Calculated properties

Q: What does r2SCAN+U give for triclinic Zr9VO20 (P1)?
A: The magnetic moment per atom is 0.03 μB per atom.

Q: What does r2SCAN+U give for tetragonal MnTaNbO6 (P42nm)?
A: The magnetic moment per atom is 0.00 μB per atom.

Q: What does r2SCAN+U+rVV10 give for CrBr3 (R-3)?
A: The magnetic moment per atom is 0.75 μB per atom.
As measured, it has a saturation moment per atom of 0.75 μB (BiI3 type, saturation magnetization, easy axis c).

Task: estimate the r2SCAN result for rhombohedral Ca3RuO6 (R-3).
Answer: magnetic moment per atom 0.20 μB per atom